First-principles data

MgO (magnesium monoxide), Ti_Mg–Va_Mg pair, charge +2, spin 1, about C2v symmetry, nucleus: Mg with 6 O at 2.00 to 2.24 Å, 2.24 Å from the atom with the most spin, mean of 2 alike by DFT-HSE06 (remark: HSE06, which gave the structure, may spread the hole too far; the isotropic part lacks core polarization) => smallest-magnitude principal value of the ²⁵Mg hyperfine tensor 2.06 MHz, intermediate-magnitude principal value of the ²⁵Mg hyperfine tensor 3.21 MHz, principal value of A(²⁵Mg) with the greatest magnitude 3.21 MHz